## bixbyite In2O3 [Ia-3], Ti on In's site next to Zn on In's site, charge +1, spin 1/2, on the In site with 6 O at a mean 2.19 Å and the In site with 6 O at a mean 2.19 Å, about C1 symmetry, nucleus: In with 6 O at 2.12 to 2.29 Å, 4.79 Å from the atom with the most spin
HSE06 results
remark: a lower, rearranged state exists; the isotropic part lacks core polarization
¹¹⁵In isotropic hyperfine constant: -43.2 MHz
b(¹¹⁵In) (A∥ = a + 2b): 1.51 MHz

## NH2/NH-terminated β-Si3N4(10-10) (4.5 NH2/nm², 4.5 NH/nm²), etch step (*N)3Si(NH2) + HF(g) + H2O(g) → (*N)2SiF(NH2) + *NH + H2O(g) (HF breaking the Si-N back bond, with H2O as the proton's relay), 1.32 nm² cell
r2SCAN+rVV10 results
energy of the highest occupied state of the initial slab, referenced to vacuum: -4.84 eV
lowest unoccupied level of the slab relative to the vacuum level before reaction: -0.72 eV
E_HOMO − E_vac of the slab (after the step, any gaseous product desorbed): -5.01 eV
vacuum-referenced energy of the slab's lowest unoccupied state after reaction and desorption of any volatile product: -0.78 eV